Computed values

compound; system; method; remark; shortest bond length Al-N [Å]; longest bond length Al-N [Å]; bond length Al-N (to the adsorbate) [Å]
AlN(0001) with 75% F coverage relative to the top-layer Al sites; "surface Al atom (bonded to 3 N, and to N of the adsorbate; 1.6 Å below the adsorbate-free surface's top heavy atom; one of 2 alike) beside intact adsorbed Hf(NMe2)4, at a coverage of 1.00/nm²"; r2SCAN+rVV10; "the slab has an unscreened polarization field; partly dissociated, with a bond stretched by over 18%; a bond of the surface opens"; 1.92; 1.93; 2.00